Computed values

## Ge<sub>2</sub>Sb<sub>4</sub>Se<sub>3</sub>Te<sub>5</sub> (Cm, No. 8), ultrathin sheet, 1L nanosheet
r2SCAN+rVV10 results
remark: doubtful
E<sub>vac</sub> − E<sub>CBM</sub>: 5.18 eV

## InN<sub>4</sub>ScY<sub>2</sub> (R-3m, No. 166), tin incorporated on the scandium sublattice, 1 in every 4 substituted
DFT (PBEsol) results
unit-cell edge length a: 3.357 Å
cell length c: 32.18 Å
doped-site bond distance d<sub>avg</sub>, averaged over the 6 nearest neighbours: 2.321 Å
relative variation of the volume per atom: 0.176 %

## AlGa<sub>2</sub>Sb<sub>3</sub> (Pm, No. 6), neutral antimony vacancy defect (site 4 of 6), supercell of 24 atoms
DFT (r2SCAN) results
avg. 1NN radial relaxation around the defect (+ outward, − inward): -0.179 Å
largest displacement of a host atom: 0.515 Å

## HfTiC2 (R-3m), (10-10) surface, 3.7 Å film
DFT (PBE) results
surface energy per unit area: 2.82 J m⁻²

## Ag<sub>3</sub>CsS<sub>2</sub> (C2/m, No. 12)
MACE-MPA-0 (machine-learned potential) results
ΔH<sub>f</sub>: -0.40 eV per atom

## Cs<sub>2</sub>HgS<sub>2</sub> (P2<sub>1</sub>/c, No. 14), silver incorporated on the mercury sublattice, 1 in every 6 substituted
DFT (PBEsol) results
unit-cell edge length a: 4.453 Å
b-axis lattice constant: 10.16 Å
cell length c: 7.941 Å
doped-site bond distance d<sub>avg</sub>, averaged over the 2 nearest neighbours: 2.274 Å
relative variation of the volume per atom: -0.667 %

## MgGeP2 (I-42d)
PBE+D3(BJ) results
computed band gap: 1.48 eV
experiment: MgGeP2 (sphalerite, F-43m): band gap 2.0 eV

## cubic calcium difluoride(111) slab, 9.4 Å thick
r2SCAN+D4 results
E<sub>vac</sub> − E<sub>CBM</sub>: 0.91 eV